First-principles data

- Bi<sub>4</sub>As<sub>4</sub>Se<sub>8</sub>TeS<sub>3</sub> in Pm, no. 6: HSE06+D3(BJ) (remark: doubtful: it includes the strain energy of another functional's geometry) energy of mixing from BiAsSe2Te and BiAsSe2S in the R-3m structure 4.914 meV/atom